| Crystal | Case | Functional | Remark | Result |
|---|---|---|---|---|
| a-InGaZnO (In:Ga:Zn = 1:3:6) | O atom (bonded to 4 Zn; 3.07 Å from the defect) at an O vacancy holding one H (charge -1; as H on metal; the missing O was bonded to 1 Ga and 3 Zn; nearest metals Zn at 1.4 Å, Zn at 1.4 Å, Zn at 1.6 Å, Zn at 3.4 Å and Zn at 3.4 Å) | r2SCAN | such values missed their lab check; a learned potential made the glass; metals trap two of the electrons, and in HSE06 such forms are almost never as stable as charge +1; the sign means little, as η is near 1 | C_Q(¹⁷O) 2.15 MHz; EFG asymmetry parameter η 0.93 |
| amorphous In-Zn oxide (In:Zn = 1:1) | O atom (bonded to 3 In and 1 Zn at 2.10 to 2.28 Å) (the higher in coupling of 2 such), defect-free, quenched sample 1 | r2SCAN with semicore states | such values missed their lab check; a learned potential made the glass | C_Q(¹⁷O) -2.21 MHz |
| am-InGaZnO₄ | O atom (bonded to 3 In; 3.69 Å from the defect) at an O vacancy holding one H (charge -1; as H on metal; the missing O was bonded to 1 In, 2 Ga and 1 Zn; nearest metals Ga at 2.0 Å, Zn at 2.0 Å, Ga at 2.2 Å, In at 2.4 Å and Zn at 3.3 Å) | HSE06 on r2SCAN geometries | such values missed their lab check; a learned potential made the glass; it may ionize in a larger cell; metals trap two of the electrons, and in HSE06 such forms are almost never as stable as charge +1 | C_Q(¹⁷O) 5.44 MHz |
| amorphous Ga2O3 | O atom (bonded to 3 Ga at 1.85 to 1.92 Å) (the lower in coupling of 2 such), defect-free, quenched sample 4 | r2SCAN | such values missed their lab check; a learned potential made the glass | C_Q(¹⁷O) 5.72 MHz; EFG asymmetry parameter η 0.27 |
| a-InGaZnO (In:Ga:Zn = 2:2:1) | O atom (bonded to 2 In and 1 Ga at 1.85 to 2.16 Å), melt-quench model no. 7, without defects | HSE06 on r2SCAN geometries | such values missed their lab check; a learned potential made the glass | C_Q(¹⁷O) 4.47 MHz |
| a-InGaZnO (In:Ga:Zn = 2:1:1) | O atom (bonded to 4 In at 2.11 to 2.32 Å), melt-quench model no. 4, without defects | r2SCAN with semicore states | such values missed their lab check; a learned potential made the glass | C_Q(¹⁷O) 3.93 MHz |
| amorphous In-Zn-O with In:Zn = 1:3 | O atom (bonded to 4 Zn; 3.33 Å from the defect) at an O vacancy (charge 0; the missing O was bonded to 1 In and 3 Zn; nearest metals Zn at 1.4 Å, Zn at 1.8 Å, In at 2.0 Å, Zn at 2.5 Å and Zn at 3.1 Å) | LAK on r2SCAN geometries | such values missed their lab check; a learned potential made the glass; the structure isn't a minimum in HSE06 | C_Q(¹⁷O) -2.25 MHz |
| a-InGaZnO (In:Ga:Zn = 2:1:2) | O atom (bonded to 1 In and 3 Zn at 1.92 to 2.07 Å), melt-quench model no. 1, without defects | LAK on r2SCAN geometries | such values missed their lab check; a learned potential made the glass; the sign means little, as η is near 1 | C_Q(¹⁷O) -1.38 MHz |
| amorphous Ga-Zn-O with Ga:Zn = 2:1 | O atom (bonded to 2 Ga and 2 Zn at 1.84 to 2.15 Å), melt-quench model no. 2, without defects | HSE06 on r2SCAN geometries | such values missed their lab check; a learned potential made the glass | C_Q(¹⁷O) 3.00 MHz |
| amorphous In-Ga-Zn oxide (In:Ga:Zn = 3:1:2) | O atom (bonded to 2 In, 1 Ga and 1 Zn; 3.75 Å from the defect) at interstitial H (charge -1; as a hydroxyl; nearest metals Zn at 2.3 Å, Zn at 2.5 Å, In at 2.8 Å, In at 2.8 Å and Zn at 2.9 Å) | r2SCAN | such values missed their lab check; a learned potential made the glass; it may ionize in a larger cell; metals trap two of the electrons, and in HSE06 such forms are almost never as stable as charge +1 | C_Q(¹⁷O) 2.02 MHz; EFG asymmetry parameter η 0.41 |
| amorphous In-Ga oxide (In:Ga = 3:1) | O atom (bonded to 2 In and 1 Ga at 1.85 to 2.21 Å), defect-free, quenched sample 1 | r2SCAN | such values missed their lab check; a learned potential made the glass | C_Q(¹⁷O) 4.38 MHz; EFG asymmetry parameter η 0.08 |
| a-InGaZnO (In:Ga:Zn = 1:1:2) | O atom (bonded to 3 In and 1 Zn; 3.18 Å from the defect) at interstitial H (charge +1; as a hydroxyl; nearest metals Ga at 2.4 Å, Zn at 2.6 Å, Zn at 2.8 Å, Ga at 2.8 Å and In at 3.0 Å) | LAK on r2SCAN geometries | such values missed their lab check; a learned potential made the glass | C_Q(¹⁷O) 2.51 MHz |
| a-InGaZnO (In:Ga:Zn = 4:2:3) | O atom (bonded to 1 In, 1 Ga and 2 Zn; 2.99 Å from the defect) at interstitial H (charge +1; as a hydroxyl; nearest metals Zn at 2.5 Å, Zn at 2.5 Å, In at 2.5 Å, Ga at 2.8 Å and Ga at 2.8 Å) | r2SCAN | such values missed their lab check; a learned potential made the glass | C_Q(¹⁷O) 0.24 MHz; EFG asymmetry parameter η 0.52 |
| amorphous In-Ga-O with In:Ga = 1:1 | O atom (bonded to 2 In and 1 Ga; 3.33 Å from the defect) at an O vacancy (charge 0; the missing O was bonded to 2 In and 1 Ga; nearest metals Ga at 1.5 Å, In at 1.7 Å, In at 2.7 Å, Ga at 3.1 Å and Ga at 3.2 Å) | r2SCAN | such values missed their lab check; a learned potential made the glass | C_Q(¹⁷O) -2.88 MHz; EFG asymmetry parameter η 0.60 |
| amorphous In-Ga-Zn oxide (In:Ga:Zn = 1:2:1) | O atom (bonded to 3 In; 2.90 Å from the defect) at an O vacancy holding two H (charge +2; as one H on metal and a hydroxyl; the missing O was bonded to 1 In, 2 Ga and 1 Zn; nearest metals Ga at 1.7 Å, Ga at 2.2 Å, In at 2.4 Å, Zn at 2.5 Å and Zn at 3.6 Å) | r2SCAN | such values missed their lab check; a learned potential made the glass | C_Q(¹⁷O) 5.55 MHz; EFG asymmetry parameter η 0.06 |